Calculations on the (010) surface of HfH2Se2 (space group C2/m) (11.4 Å film) with mBEEF (remark: doubtful: it includes the strain energy of another functional's geometry) yield an E_surf of 0.4 J/m^2.
Calculations on a neutral Au vacancy in Hf3IrAu2Al3 (space group P31m) (27-atom cell, from the pure elements) with HSE06 (remark: doubtful: it includes the strain energy of another functional's geometry) yield a defect formation enthalpy ΔH_f of 3.1 eV.
Calculations on a thin (0001)-oriented layer of AuPt2 (about 14 Å thick ({111} on the underlying cubic axes), with Pd for the outermost Pt) with LDA yield a density of states N(E) averaged over approximately E_F ± 0.2 eV of 1.085 states/eV per atom.
With PBEsol, we obtain for a (100)-oriented monoclinic Ag2Au8Sc surface (space group C2/m) (7.1 Å film) an electron work function of 4.5 eV.
Calculations on a bromine-on-tellurium substitution (site 1 of 4) in trigonal Sn5Te7 (space group P-3m1) (1 in 21) with r2SCAN yield a density of states N(E) averaged over approximately E_F ± 0.4 eV of 0.485 states/eV per atom.
Calculations on triclinic TaNb4TiC6 (space group P1) with BEEF-vdW yield a density of states N(E) averaged over approximately E_F ± 0.4 eV of 0.346 states/eV per atom.
With HISS, we obtain for a thin (0001)-oriented layer of Au3Sb2 (about 8 Å thick, with Pt for the outermost Au) an electron work function of 4.7 eV.
Calculations on a (001)-oriented orthorhombic NiCoFe surface (space group Pnma) (7.4 Å film) with HSE06 yield a density of states N(E) averaged over approximately E_F ± 0.2 eV of 0.257 states/eV per atom, a spin polarization P close to the Fermi level of -3.80 % and a largest single-site spin moment (m_max) of 3.408 μ_B.
With HSE06, we obtain for a germanium-on-arsenic substitution (site 1 of 2) in orthorhombic ordered In0.5Al0.5P0.25As0.75 (space group Amm2) (1 in 12) (remark: doubtful: it includes the strain energy of another functional's geometry) a substitution energy E_sub of 2.0 eV.
With r2SCAN, we obtain for an iron-on-copper substitution (4-fold site) in tetragonal NiCu3Ca2As4 (space group P-4m2) (1 in 12) a density of states N(E) averaged over approximately E_F ± 0.4 eV of 0.381 states/eV per atom, a spin polarization P close to the Fermi level of 2.84 %, a net spin magnetisation per cell of 3.35 μ_B and a largest single-site spin moment (m_max) of 2.890 μ_B.
With MS-B86bl, we obtain for tetragonal ordered RuPdSb0.5As0.5 (space group P-4m2) a density of states N(E) averaged over approximately E_F ± 0.4 eV of 0.550 states/eV per atom and a ΔH_mix relative to RuPdSb (F-43m) and RuPdAs (F-43m) of 10.82 meV/atom.
With HSE06, we obtain for a (110)-oriented cubic ZnAuPdMg surface (space group F-43m) (13.3 Å film) an electron work function of 4.3 eV.
Calculations on a neutral Ir vacancy (site 2 of 3) in Ir3RhAl6 (space group P3m1) (30-atom cell, from the pure elements) with r2SCAN yield a defect formation enthalpy ΔH_f of 1.8 eV.
With SCAN+rVV10, we obtain for As substituting for Te (site 1 of 4) in HfTiSe2Te2 (space group P3m1) (1 in 12) (remark: doubtful: it includes the strain energy of another functional's geometry) a substitution energy E_sub of 0.6 eV.
Calculations on a (110)-oriented tetragonal InFrO2 surface (space group I-42d) (15.7 Å film) with PBEsol yield an E_vac − E_VBM of 4.5 eV.
Calculations on a neutral vacancy on the titanium sublattice (next to 12 Co, 3 Nb and 1 Ti) in monoclinic Co8NbTi3 (space group Cm) (36-atom cell) with PBEsol yield a density of states N(E) averaged over approximately E_F ± 0.4 eV of 1.384 states/eV per atom.